Calculated properties

At the DFT (PBE) level, Nb2O8VW in Pmmm shows an energy of formation of -2.33 eV per atom.